| Compound | Space group | Functional | Remark | ΔHf [eV per atom] |
|---|---|---|---|---|
| Ag4Au3CuP4 | No. 121 | MACE-MPA-0 (machine-learned potential) | - | 0.20 |
| AsB2InSb2 | No. 156 | MACE-MPA-0 (machine-learned potential) | - | 0.27 |
| NaPbH | P21/m | HSE | - | -0.06 |
| O4Sc2Sr | No. 63 | GGA-PBEsol | - | -3.42 |
| TaNbRh4Al6 | I4/mmm | LDA | - | -0.81 |
| Br6Ge2Sr | No. 12 | SCAN+rVV10 | - | -1.33 |
| AlGa2Zr | No. 123 | LDA | - | -0.52 |
| AgHfLiZr | No. 99 | HSE | doubtful: it includes the strain energy of another functional's geometry | -0.02 |
| wurtzite-stannite Cu2HgGeS4 | Pmn21 | vdW-DF3-opt2 | doubtful: it includes the strain energy of another functional's geometry | -0.37 |
| AlIn4P5 | No. 82 | PET-OMat-S (machine-learned potential) | - | -0.31 |
| Ba2Rh2Zn | No. 71 | WC | doubtful: it includes the strain energy of another functional's geometry | -0.26 |
| Cd2NiO6Zn3 | No. 146 | r²SCAN | - | -1.32 |